Simulation summary

Q: What does DFT (PBEsol) give for BaRhO<sub>6</sub>I (P312) (P = 5 GPa) (remark: doubtful: two programs disagree under PBEsol)?
A: The volume per atom is 15 Å³/atom.